First-principles data

Sc3CdC (space group Pm-3m) by PBE => Poisson's ratio from the Hill-averaged bulk and shear moduli 0.279, aggregate compressional wave velocity V<sub>P</sub> 5.883 km/s, shear sound speed (polycrystalline) 3.256 km/s, elastic-constant Debye temperature T<sub>D</sub> 404.1 K
Ti<sub>3</sub>NbSi<sub>3</sub>Ge (space group Pm) by PET-OMAD-S (machine-learned potential) => volume per atom 14.9 Å³/atom